| Formula | Symmetry | Case | Functional | Remark | Result |
|---|---|---|---|---|---|
| Nb₅TaP₆ (010) | Imm2, #44 | slab thickness = 10.0 Å | r²SCAN | - | workfunction 4.71 eV |
| Pb₃SnO₄ | I4mm, #107 | sheet, layer count 2 | LDA | doubtful | valence band maximum below the vacuum level 3.67 eV |
| Ag₂SiTeO₆ | R3, #146 | Ge_Si, 1 of 4 replaced | PBE | doubtful: it includes the strain energy of another functional's geometry | energy of substitution 2.99 eV |
| Sn₂HfS₅Se | Cm, #8 | sheet, layer count 2 | rev-vdW-DF2 | - | me* 1.07 m_0 |
| tetragonal scheelite BVO (001) | - | slab thickness = 5.8 Å | PBE+U | doubtful: it includes the strain energy of another functional's geometry | γ_surf 0.28 J m-2 |
| MoNbAs₄ | C2/m, #12 | - | PBE | - | mean density of states in a window of roughly ±0.2 eV centred on EF 0.572 states/eV per atom |
| Hf2ZrCN2 | P-3m1 | (10-10) surface, 11.3 Å film | PBEsol | - | theoretical band gap Eg 0.00 eV |
| PtS₂ (platinum(IV) sulfide) | P-3m1, #164 | P_S, -0.8% (0001) epitaxial strain, dopant fraction 1/18 | LDA | - | theoretical highest occupied to lowest unoccupied eigenvalue gap 0.000 eV |